First-principles data

Crystal; Symmetry; System; Theory; Remark; Result
N on O's site in amorphous InGaZnO4 of low density (4.75 g/cm³); -; at an O site originally bonded to Ga at 1.86 Å, Ga at 1.89 Å, In at 2.23 Å, Fermi level at the conduction band minimum, against ½N2 and ½O2; DD-PBE0; "a learned potential made the glass; not checked against measurements, and a related check on crystals missed; a single hole may be bound too weakly; one site in one model"; formation energy (charge 0) 4.72 eV
wurtzite ZnO; P63mc; Ag on Zn's site, charge +1, spin 1, about Cs symmetry, nucleus: Zn with 4 O at 1.95 to 2.03 Å, 3.24 Å from the atom with the most spin; DD-PBE0 on HSE06 geometries; the isotropic part lacks core polarization; "isotropic ⁶⁷Zn hyperfine coupling a -5.46 MHz; axial ⁶⁷Zn hyperfine coupling b (A∥ = a + 2b) 0.53 MHz"
gas-phase DEA reaction IrFCl2 + e⁻ → IrCl2 + F⁻; -; -; r2SCAN-D4//ωB97X-D3(BJ); not checked against measurements; thermochemical threshold energy at 0 K 0.17 eV
reaction WF2Cl4(g) + e⁻ → WFCl4⁻(g) + F(g); -; -; PBE0-D3(BJ)//ωB97X-D3(BJ); not checked against measurements; thermochemical threshold energy at 0 K 0.75 eV
pristine TiN (100) facet; -; O atom (bonded to 2 O) of intact adsorbed O3, adsorbed at a surface density of 0.86 × 10¹⁴ per cm²; r2SCAN on r2SCAN+rVV10 geometries; at best metastable, as a reacted form is lower; "Bader charge of O (ground state) -0.04 e; Bader charge of O (with the core hole, counting its charge) -0.05 e; adsorbate's gain of Bader electrons with the core hole (which overstates the charge transfer) 0.90"
Be_Ga at the 180° (10-10) domain wall in wurtzite GaN; -; IDB*-type inversion domain wall (zigzag), defect in the -1 charge state, areal defect density 1/99 Å⁻²; r2SCAN+rVV10; "not checked against measurements; uncorrected for its images' field, which can attract the wall"; "binding energy to the wall (positive if they attract) 0.146 eV; size of its energy difference between the two domains 0.000 eV"
clean (0001) facet of Ru; -; "reaction [C2F3O2]* + HfCp(NMe2)3 → NMe2* + [C2F3O2]Hf(C5H5)(NMe2)2* (HfCp(NMe2)3 = (cyclopentadienyl)tris(dimethylamido)hafnium) at a full inhibitor layer of CF3COOH (bound by CF3COOH → C2O2F3* + ½ H2; 6.3 per nm²), at a gas pressure of 10 Pa, in a 1.57 nm² simulation cell"; transition-state theory on rev-vdW-DF2//r2SCAN+rVV10; "not checked against measurements; a surface atom is drawn up, over an unknown barrier; from a constrained structure, not a true saddle; its electronic state is in doubt; the adsorbed precursor is ionized, so this holds only at about one per cell; the final products' energy is unknown; with estimated vibrations"; "log10 of the net rate per site in s⁻¹, ignoring competing reactions (150 °C) -101.0; log10 of the net rate per site in s⁻¹, ignoring competing reactions (250 °C) -83.0; log10 of the net rate per site in s⁻¹, ignoring competing reactions (350 °C) -70.8"
(0001) slab in vacuum with 2 cation layers cleaved from bulk wurtzite AlN (space group P6_3mc); -; 2×2 cell, with 3 × (OH⁻ added on the positive face and H⁺ added on the negative face) per 33 Å² cell, faces named by its polarization as cut; r2SCAN+rVV10; "not checked against measurements; the film left that phase as it relaxed, and what it became depends on the search; the phase may yet survive in DFT"; change from the bulk in the spacing between cation layers 1 and 2 (counted from the polarization's positive face) 8.2 %
C(ads) on NiAl(110), Al/Ni-terminated; -; -; optB88-vdW//rev-vdW-DF2; the same calculation in rev-vdW-DF2 missed its lab check; formation energy (against CH4(g) and H2(g)) 2.00 eV
bare W(110); -; "reaction LaCp3 → C15H14La* + H* (by C-H scission; LaCp3 = tris(cyclopentadienyl)lanthanum), 1.13 nm² cell, gas at 10 Pa"; transition-state theory on rev-vdW-DF2//r2SCAN+rVV10; "this method missed its lab check on sticking probabilities; crowded by its periodic images"; "log10 of the reverse rate constant in s⁻¹ (250 °C) 2.2; log10 of the reaction probability per collision (250 °C) 0.0"
perovskite SrTiO3 supercell of 8 formula units with 1 Ti replaced by Sc and 1 H added interstitially; -; lowest-energy configuration found, zero stress, space group P1; r2SCAN+rVV10; not checked against measurements; "effective coordination number of Ti 5.6; largest displacement of Ti from its ideal site 0.20 Å; mean bond length of Sc 2.076 Å; shortest bond of Sc 2.049 Å; effective coordination number of Sc 6; largest displacement of Sc from its ideal site 0.06 Å"
a-SiO2 (4.1 OH/nm²); -; "tetrakis(dimethylamido)titanium adsorbed on a full inhibitor layer of bis(dimethylamino)dimethylsilane (bound by SiMe2(NMe2)2 + H* → SiC4H12N* + C2H7N; 2.1 per nm²), slab cell with a surface area of 1.45 nm²"; r2SCAN+rVV10; "not checked against measurements; one patch of a glass that a learned potential made; the slab has a lower form"; molecular adsorption energy (negative if bound) -0.71 eV
Ta_Rh in Rh(110) (site depth 4.0 Å); -; -; BEEF-vdW on rescaled rev-vdW-DF2 geometries; the same calculation in rev-vdW-DF2 missed its lab check on pure metals; "substitution energy (Ta taken from solid Ta, Rh returned to solid Rh) -2.22 eV; segregation energy (from the like site 5.2 Å deep, negative if this site is favored) -0.10 eV"
an interstitial O2 molecule in amorphous In-Zn oxide (In:Zn = 1:5); -; at a site beside a void where it rests at charge 0 as a triplet O2 molecule, with O bonded to Zn at 2.35 Å, Zn at 2.46 Å, and O bonded to Zn at 2.43 Å; HISS; "a learned potential made the glass; not checked against measurements, and a related check on crystals missed; one site in one model"; "transition level below conduction band (0/-2) 1.20 eV; transition level below conduction band (0/-1) 1.23 eV; transition level below conduction band (-1/-2) 1.16 eV"
amorphous Al2O3 at zero adsorbate coverage; -; ligand transfer O* + Hacac → O-H* + acac*, which hands acac to a top Al atom (originally bonded to 3 O), A = 1.11 nm² per surface cell; RPBE//r2SCAN+rVV10; "not checked against measurements; one patch of a glass that a learned potential made"; "adsorption energy before reaction (negative if bound) -0.71 eV; reaction energy (from the separated reactants to the product) -1.51 eV; reaction energy (from the separated reactants to the product, in the surface's lowest form found) -2.13 eV"
gas-phase DEA reaction HCOF + e⁻ → FCO + H⁻; -; -; r2SCAN-D4//ωB97X-D3(BJ); not checked against measurements; thermochemical threshold energy at 0 K 3.44 eV
a free-standing (001) film of 6 cation layers cut from polar orthorhombic (Pca21) Hf0.5Zr0.5O2; -; polar axis c, Hf and Zr in alternate planes, 1×2 cell, with 3 × (F⁻ added on the positive face and O replaced by F on the negative face) per 53 Å² cell; r2SCAN on r2SCAN+rVV10 geometries; "not checked against measurements; includes the effect of the field from its faces' net charge; it may have no barrier to the lower form; only metastable"; "excess energy per surface area (mean of both faces, relative to the crystal and free HF and H2O at 0 K) 0.453 J/m²; energy relative to the bulk monoclinic (P21/c) phase and free HF and H2O at 0 K 180.1 meV per cation"
gas-phase dissociation Cu(NMe2)⁻ → Cu + NMe2⁻; -; -; ωB97M-V//ωB97X-D3(BJ); not checked against measurements; dissociation energy at 0 K 2.19 eV
polar orthorhombic Hf0.5Zr0.5O2 (space group Pca2_1) with 12.5% of the cations replaced by V and 6.25% of the anions replaced by N; -; stress-free, Hf14Zr14V4O60N4 SQS supercell, one configuration; r2SCAN+rVV10; -; "effective coordination number of O 3.1; mean bond length of O 2.099 Å; effective coordination number of N 1.0; mean bond length of N 1.642 Å"
P42/nmc-phase Hf0.5Zr0.5O2 whose cation sites are 3.12% Ca and whose O sites are 1.56% vacant, the vacancies compensating the dopant; -; film constrained in plane to the (001) net of the polar phase, biaxially strained by 0%, own lowest-energy orientation, alloy modeled by one Zr16Hf15CaO63 SQS; r²SCAN; "the same calculation in r2SCAN+rVV10 missed its lab check; functionals disagree widely"; "mean static permittivity (at fixed strain) 82.4; static permittivity normal to the film (at fixed strain, with its fourfold axis in the film's plane) 121.1; lowest principal static permittivity (at fixed strain) 19.1; middle principal static permittivity (at fixed strain) 105.3; highest principal static permittivity (at fixed strain) 122.7"
a Si dangling bond (backed by two O and one Si) near the interface of SiO2 on Si(110); -; 1.4 Å into the amorphous SiO2 from interface 1, total charge +1, reaction: Si-H + H on an anion → bare Si + H2; r²SCAN; "one path at one site in one model; the same calculation in HSE06 missed its lab check"; "forward barrier 0.33 eV; reverse barrier 0.31 eV; reaction energy (final less initial state) 0.02 eV"
bare Co(0001); -; "reaction Ru(EtCp)2 → C14H17Ru* + H* (by C-H scission; Ru(EtCp)2 = bis(ethylcyclopentadienyl)ruthenium) at a full inhibitor layer of aniline (bound by aniline → C6H6N* + ½ H2; 2.0 per nm²), less one molecule per cell,, 1.47 nm² cell"; rev-vdW-DF2//r2SCAN+rVV10; not checked against measurements; reaction energy (from the separated reactants to the adsorbed products) -1.29 eV
breakdown of CH3C(O)2CHC(CH3)O already adsorbed on molybdenum (321) into CH3C(CH)O* and CH3C(O)O*; -; -; rev-vdW-DF2; not checked against measurements; reaction energy (each species adsorbed separately) -0.50 eV
amorphous In-Ga-Zn-O (In:Ga:Zn = 3:1:2); -; In atom (bonded to 6 O at 2.12 to 2.40 Å), pristine, quenched model 7; r2SCAN with semicore states; "such values missed their lab check, which had only other elements; a learned potential made the glass"; quadrupole coupling C_Q of ¹¹⁵In 319 MHz
Lu-substituted AlN in the layered hexagonal phase, kept flat, with Lu at 8.33% cation-site occupancy; -; lattice-matched in plane to wurtzite (0001), biaxially strained by 0%, one SQS supercell (Al44Lu4N48); DFT-LDA; not checked against measurements; energy relative to the wurtzite film 368.9 meV per formula unit
diamond cubic elemental silicon; -; C_Si–V_Si pair, charge +1, spin 1/2, about C3v symmetry, nucleus: Si with 3 Si at 2.34 to 2.37 Å, 4.34 Å from the atom with the most spin, mean of 3 alike; HSE; "sensitive to the k-mesh; rough, as it's sensitive to the k-mesh; the isotropic part lacks core polarization"; "isotropic ²⁹Si hyperfine coupling a -4.08 MHz; axial ²⁹Si hyperfine coupling b (A∥ = a + 2b) -1.24 MHz"
MoSi2; -; step along [1-11] on the (110) surface, C11b structure, unreconstructed, one layer high, from the vicinal (2 1 -1) surface with terraces 5.9 Å wide, second lowest-energy edge termination in PBEsol at midway chemical potentials, whose least coordinated atom is Si with 5 neighbours, with 1 more Si atom per period than the crystal and its terraces would have, for the Si atom with 5 neighbours within 3.13 Å; GGA-PBEsol; -; "outward displacement from the bulk site (normal to the vicinal surface) 0.10 Å; mean change in its bond lengths from the bulk 1.0 %"
reaction SiI3N(C(CH3)(NCH3))(CH3)* → Me-amd* + SiI3* on Sc/Si-terminated ScSi(010) (axes c < a < b); -; Me-amd: N,N'-dimethylacetamidinate; RPBE//rev-vdW-DF2; "it probably has a faster way to split; only an estimate, as no saddle converged; a reactant or product has no intact minimum"; energy of the transition state relative to the gas-phase reactant -0.40 eV
polar orthorhombic (Pca21) HfO2 with Pb on 9.38% of the cation sites and compensating vacancies on 4.69% of the O sites; -; stress-free, one quasi-random Hf29Pb3O61 cell; r2SCAN+rVV10; -; "volume per cation site 33.78 Å³; mean polar displacement of the anions from their fluorite sites 0.277 Å"
gaseous methoxo(methyl)bis(methylcyclopentadienyl)hafnium (Hf(MeCp)2Me(OMe)); -; C atom (bonded to 3 H and O), free molecule; r2SCAN ΔSCF on r2SCAN+rVV10 geometries; its lab check passed, but lacked some of these elements; "core-level C 1s binding energy (from the vacuum level, calibrated to one measured line) 291.73 eV; core-level C 1s binding-energy shift (relative to C bonded to 4 H in gaseous CH4) 0.89 eV; initial-state part of the C 1s shift (relative to C bonded to 4 H in gaseous CH4) 1.65 eV; final-state (screening) part of the C 1s shift (relative to C bonded to 4 H in gaseous CH4) -0.76 eV"
wurtzite gallium mononitride; -; B_Ga–O_N pair, charge +1, atom: O with 3 Ga at 1.92 to 1.93 Å, part of the defect; PBEsol ΔSCF on r2SCAN geometries; such values missed their lab check; core-level O 1s binding-energy shift (relative to O on N's site at charge +1) -0.82 eV
reaction Ta(N(CH3)2)2(NH)* → Ta(N(CH3)2)2* + NH* on N-terminated ε-TaN(10-11); -; -; rev-vdW-DF2; "this method missed its lab check; the saddle has no imaginary mode on a rigid slab; the barrier may be too low, as DFT didn't follow the whole path"; activation barrier from the adsorbed reactant 1.22 eV